DFT results

A Zn atom (bonded to 4 O; 2.32 Å from the defect) at interstitial H (charge +1; as a hydroxyl; nearest metals Zn at 2.3 Å, In at 2.6 Å, In at 2.6 Å, Zn at 2.6 Å and In at 3.0 Å) in amorphous multicomponent oxide with In, Ga and Zn cations in a mole ratio of 4:2:3 was studied in LAK on r²SCAN geometries (remark: such values missed their lab check; a learned potential made the glass; the structure isn't a minimum in HSE06; includes a lasting rearrangement of the glass), where its C_Q(⁶⁷Zn) equals 27.7 MHz. A Zn atom (bonded to 4 O; 3.60 Å from the defect) at an O vacancy (charge +2; the missing O was bonded to 3 In and 1 Ga; nearest metals Ga at 2.1 Å, In at 2.4 Å, In at 2.4 Å, In at 2.6 Å and In at 3.1 Å) in a-InGaZnO4 at a low density of 5.53 g/cm³ was studied in r²SCAN (remark: such values missed their lab check; a learned potential made the glass), where its C_Q(⁶⁷Zn) equals 13.5 MHz and its η_Q equals 0.72. A Zn atom (bonded to 4 O; 3.56 Å from the defect) at an O vacancy holding one H (charge -1; as H on metal; the missing O was bonded to 4 Zn; nearest metals Zn at 1.1 Å, Zn at 1.6 Å, Zn at 2.2 Å, Zn at 3.2 Å and Zn at 3.3 Å) in amorphous In-Ga-Zn oxide (In:Ga:Zn = 1:1:4) was studied in LAK on r²SCAN geometries (remark: such values missed their lab check; a learned potential made the glass; metals trap two of the electrons, and in HSE06 such forms are almost never as stable as charge +1; includes a lasting rearrangement of the glass; the sign means little, as η is near 1), where its C_Q(⁶⁷Zn) equals -13.4 MHz. A Zn atom (bonded to 4 O; 3.71 Å from the defect) at interstitial H (charge -1; as a hydroxyl; nearest metals Ga at 2.4 Å, Ga at 2.5 Å, Zn at 2.6 Å, Zn at 2.7 Å and In at 2.8 Å) in amorphous In-Ga-Zn oxide (In:Ga:Zn = 1:3:2) was studied in HSE06 on r²SCAN geometries (remark: such values missed their lab check; a learned potential made the glass; metals trap two of the electrons, and in HSE06 such forms are almost never as stable as charge +1), where its C_Q(⁶⁷Zn) equals -16.7 MHz. A Zn atom (bonded to 4 O; 3.96 Å from the defect) at an O vacancy holding one H (charge -1; as H on metal; the missing O was bonded to 2 In, 1 Ga and 1 Zn; nearest metals In at 1.8 Å, In at 1.9 Å, In at 2.7 Å, In at 3.3 Å and Ga at 3.6 Å) in amorphous multicomponent oxide with In, Ga and Zn cations in a mole ratio of 5:1:3 was studied in HSE06 on r²SCAN geometries (remark: such values missed their lab check; a learned potential made the glass; it may ionize in a larger cell; metals trap two of the electrons, and in HSE06 such forms are almost never as stable as charge +1), where its C_Q(⁶⁷Zn) equals 13.4 MHz. Within HSE06 on r²SCAN geometries, a Zn atom (bonded to 3 O; to 4 O without the defect; 2.63 Å from the defect) at an O vacancy (charge +2; the missing O was bonded to 4 Zn; nearest metals Zn at 2.4 Å, Zn at 2.5 Å, Zn at 2.6 Å, Zn at 2.6 Å and Zn at 3.3 Å) in amorphous In-Zn mixed oxide with a molar In-to-Zn ratio of 1:3 (remark: such values missed their lab check; a learned potential made the glass; includes a lasting rearrangement of the glass) is found to have a C_Q(⁶⁷Zn) of 51.3 MHz. Within HSE06 on r²SCAN geometries, a Zn atom (bonded to 5 O at 1.94 to 2.15 Å) in amorphous multicomponent oxide with In, Ga and Zn cations in a mole ratio of 2:3:1 (pristine, quenched model 1) (remark: such values missed their lab check; a learned potential made the glass) is found to have a C_Q(⁶⁷Zn) of -15.3 MHz. Within LAK on r²SCAN geometries, a Zn atom (bonded to 4 O at 1.93 to 2.14 Å) in amorphous Ga-Zn mixed oxide with a molar Ga-to-Zn ratio of 1:1 (pristine, quenched model 2) (remark: such values missed their lab check; a learned potential made the glass) is found to have a C_Q(⁶⁷Zn) of 24.6 MHz. A Zn atom (bonded to 5 O at 1.93 to 2.21 Å) in amorphous multicomponent oxide with In, Ga and Zn cations in a mole ratio of 2:2:1 (pristine, quenched model 4) was studied in r²SCAN with semicore states (remark: such values missed their lab check; a learned potential made the glass), where its C_Q(⁶⁷Zn) equals -19.3 MHz. A Zn atom (bonded to 4 O at 1.89 to 2.03 Å) (the lower in coupling of 2 such) in amorphous multicomponent oxide with In, Ga and Zn cations in a mole ratio of 1:3:6 (pristine, quenched model 3) was studied in r²SCAN (remark: such values missed their lab check; a learned potential made the glass), where its C_Q(⁶⁷Zn) equals -22.2 MHz and its η_Q equals 0.79. A Zn atom (bonded to 4 O; 3.48 Å from the defect) at an O vacancy holding one H (charge -1; as H on metal; the missing O was bonded to 4 Zn; nearest metals Zn at 1.6 Å, Zn at 1.8 Å, Zn at 1.9 Å, Zn at 2.1 Å and Zn at 2.9 Å) in amorphous Ga-Zn oxide (Ga:Zn = 1:2) was studied in HSE06 on r²SCAN geometries (remark: such values missed their lab check; a learned potential made the glass; it may ionize in a larger cell; metals trap two of the electrons, and in HSE06 such forms are almost never as stable as charge +1), where its C_Q(⁶⁷Zn) equals 9.4 MHz. A Zn atom (bonded to 4 O at 1.90 to 2.12 Å) in amorphous multicomponent oxide with In, Ga and Zn cations in a mole ratio of 2:1:2 (pristine, quenched model 2) was studied in HSE06 on r²SCAN geometries (remark: such values missed their lab check; a learned potential made the glass), where its C_Q(⁶⁷Zn) equals -27.8 MHz.